Task: estimate the DFT-r2SCAN result for the (100) Ca₃Ge₂O₇ surface (space group Cmc2₁).
Answer: E_vac − E_VBM 4.47 eV

Q: What does r2SCAN+D4 give for the (010) Si₂Se surface (space group Cmcm)?
A: The E_vac − E_VBM is 4.81 eV.

Q: What does DFT-r2SCAN give for the (011̄2) Mg₃IrO₆ surface (space group R3̄)?
A: The E_vac − E_VBM is 5.52 eV.

Task: estimate the DFT-r2SCAN result for the (11-1) surface of AlNbO4 (space group P2/c).
Answer: E_vac − E_VBM 7.40 eV